First-principles data

| Formula | Case | Theory | Remark | Result |
|---|---|---|---|---|
| the bcc W(110) / 3.5 H atoms per nm² / bcc W(110) junction | listed from the bottom up, close-packed rows parallel | DFT-PBEsol | the same calculation in r2SCAN missed its lab check; an idealized interface | work of separation for the easiest cleavage plane 6.21 J m-2 |
| amorphous SiO₂ with 4.1 OH/nm² | band of the bend of OH bonded to Hf and Si (mixed with the Si-O stretch of O bonded to Hf and Si; the higher in wavenumber of 2 such; one mode per cell) at the reacting site before the step O-H* + (O)2HfCl2* → (O)3HfCl* + HCl (earlier: HfCl4 binds at O-H and loses Cl as HCl, then the grafted group loses Cl as HCl to another O-H), slab model with a cell area of 1.5 nm² | r2SCAN+rVV10 | one small patch, and a learned potential made the glass | band composition (share of the assigned motion) 55 % |